Sr2CaIrO6 (space group P21/c), (10-1) surface, ending in O over O, from the bulk band edges
functional: DFT-HSE06
CBM depth below vacuum: 4.46 eV